Computed values

NiAuO$_2$ (space group P$\bar{4}$m2, tetragonal) by DFT-PBEsol -> average DOS within approximately ±0.4 eV of the Fermi level 0.615 states/eV per atom
Mo$_2$WNbSe$_8$ (space group P$\bar{6}$m2, hexagonal), neutral tungsten on the selenium site (site 4 of 4), 36-atom cell by GFN1-xTB (tight binding) -> average DOS within approximately ±0.4 eV of the Fermi level 0.442 states/eV per atom
rock-salt ZrN (space group Fm-3m) by WC -> average DOS within approximately ±0.4 eV of the Fermi level 0.305 states/eV per atom
FeAsTe3, sheet by DFT-PBE (remark: doubtful) -> average DOS within approximately ±0.4 eV of the Fermi level 0.670 states/eV per atom, near-E$_F$ spin polarization -55.69 %
CuAgNi$_4$Sb$_2$ (space group P4/mmm, tetragonal) by BLYP -> average DOS within approximately ±0.4 eV of the Fermi level 0.539 states/eV per atom
Ga$_5$PSb$_4$ (space group R3m, rhombohedral), germanium incorporated on the gallium sublattice (site 3 of 5), 6.67% Ge by DFT-PBE -> average DOS within approximately ±0.4 eV of the Fermi level 0.122 states/eV per atom
SnGe7 (space group R3m) by DFT-PBE -> average DOS within approximately ±0.4 eV of the Fermi level 0.069 states/eV per atom
rock-salt TiN (space group Fm-3m), O substituting for N, 6.25% O by DFT-r2SCAN -> average DOS within approximately ±0.4 eV of the Fermi level 0.402 states/eV per atom
CaBaSb$_4$ (space group Pm, monoclinic), bismuth incorporated on the antimony sublattice (site 4 of 4), 1 in 16 by PW91 -> average DOS within approximately ±0.4 eV of the Fermi level 0.275 states/eV per atom
AgNi$_2$MgGe$_2$ (space group Pmn2$_1$, orthorhombic) by DFT-PBE -> average DOS within approximately ±0.4 eV of the Fermi level 0.407 states/eV per atom
CoCu5S8 (space group R-3m) by DFT (LDA) -> average DOS within approximately ±0.4 eV of the Fermi level 0.755 states/eV per atom
GaAlAs$_2$ (space group P4/mmm, tetragonal), silicon incorporated on the aluminum sublattice, 1 in 8 by RPBE -> average DOS within approximately ±0.4 eV of the Fermi level 0.458 states/eV per atom